First-principles data

HSEsol run on tetragonal Ga2 Si1 Te1 (I-42d, no. 122) (remark: without LO-TO splitting) finished: highest phonon wavenumber at q = 0 (without LO–TO splitting) = 417 cm⁻¹
hybrid DFT (HSE06) run on orthorhombic ordered Mg0.5Cd0.5O (Pmc2_1, no. 26) (remark: without LO-TO splitting) finished: highest phonon wavenumber at q = 0 (without LO–TO splitting) = 552 cm⁻¹
r²SCANh run on orthorhombic Ba1 Nb2 O6 (Pbam, no. 55) (remark: without LO-TO splitting) finished: highest phonon wavenumber at q = 0 (without LO–TO splitting) = 854 cm⁻¹
DFT (r2SCAN) run on rhombohedral Mg3 Mo1 O6 (R3, no. 146) (remark: without LO-TO splitting) finished: highest phonon wavenumber at q = 0 (without LO–TO splitting) = 791 cm⁻¹
DFT (r2SCAN) run on cubic Hf3 Ni3 Sb4 (I-43d, no. 220) (remark: without LO-TO splitting) finished: highest phonon wavenumber at q = 0 (without LO–TO splitting) = 283 cm⁻¹
PBE0 run on LiLuF4 (I41/a) (remark: without LO-TO splitting) finished: highest phonon wavenumber at q = 0 (without LO–TO splitting) = 461 cm⁻¹
r²SCANh run on double perovskite Ba2LuSbO6 (remark: without LO-TO splitting) finished: highest phonon wavenumber at q = 0 (without LO–TO splitting) = 775 cm⁻¹
r²SCAN+U run on triclinic Fe3 Li4 Mn3 O16 Sb2 (P1, no. 1) (remark: without LO-TO splitting) finished: highest phonon wavenumber at q = 0 (without LO–TO splitting) = 742 cm⁻¹